First-principles data

With transition-state theory on r2SCAN+rVV10, we obtain for H2 adsorbed on a full inhibitor layer of ethanethiol (bound by EtSH + OH* → C2H5S* + H2O; 4.5 per nm²) on amorphous Al2O3 surface bearing 7.2 OH groups per nm² (1.11 nm² cell) (remark: this method missed its lab check on layers' densities and losses; one patch of a glass that a learned potential made; the slab has a lower form) a log10 of the rate constant of molecular desorption in s⁻¹ (350 °C) of 13.1 and a log10 of the rate constant of molecular desorption in s⁻¹ (450 °C) of 13.0.